Computed values

| Formula | Symmetry | Theory | Remark | Enthalpy of formation [eV/atom] |
|---|---|---|---|---|
| rhombohedral La<sub>2</sub>S<sub>2</sub>Se | R-3m, No. 166 | r²SCAN+D3(BJ) | - | -2.37 |
| rhombohedral ordered AlSb<sub>0.5</sub>As<sub>0.5</sub> | R-3m, No. 166 | PET-OMat-S (machine-learned potential) | - | -0.09 |
| monoclinic SbTeSe<sub>3</sub> | P2<sub>1</sub>/m, No. 11 | PBEsol | - | -0.05 |
| tetragonal ordered GaTe<sub>0.5</sub>S<sub>0.5</sub> | P4/mmm, No. 123 | rSCAN | - | -0.24 |
| TlLuTe2 | P63/mmc | r²SCAN | - | -1.17 |
| monoclinic Mg<sub>2</sub>CrTaN<sub>4</sub> | P2/m, No. 10 | PBEsol | - | -1.08 |
| orthorhombic HfZr<sub>3</sub>CN<sub>2</sub> | Imm2, No. 44 | mBEEF | doubtful: it includes the strain energy of another functional's geometry | -1.37 |
| Rh4Co5Ni | P-6m2 | r²SCAN | doubtful: it includes the strain energy of another functional's geometry | 0.06 |
| hexagonal CaFe<sub>5</sub> | P6/mmm, No. 191 | BEEF-vdW | - | 0.17 |
| Hf2Ga3Si | Fddd | SevenNet-0 (machine-learned potential) | - | -0.39 |
| tetragonal ZrPt<sub>2</sub>Ge<sub>3</sub> | I4/mmm, No. 139 | BEEF-vdW | doubtful: it includes the strain energy of another functional's geometry | -0.41 |
| AgAu4InSn2 | Pmm2 | r²SCAN | doubtful: it relaxed to a cell whose proportions differ from the given one's by over 8% | -0.01 |
| CdIn3Ir4Rh4Al4 | P-43m | SCAN | doubtful: it includes the strain energy of another functional's geometry | -0.61 |
| hexagonal Mg<sub>9</sub>Te<sub>2</sub>SeC<sub>9</sub> | P-62m, No. 189 | SCAN+rVV10 | doubtful: it includes the strain energy of another functional's geometry | -0.01 |
| orthorhombic PbAg<sub>2</sub>AlSe<sub>4</sub> | I222, No. 23 | r²SCAN | - | -0.52 |
| Hf5Mn4Ru | P4/mmm | N12 | - | -0.35 |
| monoclinic SnCd<sub>5</sub>Se<sub>3</sub>TeS<sub>2</sub> | Cm, No. 8 | PBEsol | - | -0.45 |
| TiNbSe | P4/nmm | PET-OMAD-S (machine-learned potential) | doubtful: it includes the strain energy of another functional's geometry | -0.80 |
| tetragonal Nb<sub>3</sub>Ag | P4/nmm, No. 129 | HSE06 | - | 0.08 |
| trigonal Rh<sub>2</sub>Ga<sub>2</sub>Sn | P-3m1, No. 164 | RPA@r²SCAN | doubtful: it includes the strain energy of another functional's geometry | -0.48 |
| InGaMgS4 | R3m | SCAN+rVV10 | - | -0.96 |
| tetragonal NpS<sub>2</sub> | P4/nmm, No. 129 | MACE-MPA-0 (machine-learned potential) | - | -1.27 |
| VTi5C6 | C2/m | LDA | doubtful: it includes the strain energy of another functional's geometry | -0.92 |
| monoclinic Ta<sub>3</sub>Si<sub>5</sub>Ge | C2, No. 5 | PBEsol | - | -0.53 |